[r²SCAN] orthorhombic MnOSSr (#36): EFG tensor eigenvalue Vzz for S = -2.91 ×10²¹ V/m², EFG asymmetry parameter η at the S site = 0.78, magnitude of the S quadrupole coupling constant = 4.89 MHz, highest zero-field quadrupole resonance frequency of the S nuclei = 2.68 MHz
[r²SCAN] tetragonal Al16Co3Y4 (#123): shear modulus G = 74.6 GPa, E = 179 GPa, Poisson's ratio (μ) = 0.20, mass density = 4.01 g/cm^3, hydrostatic bulk modulus = 98.2 GPa, AU = 0.10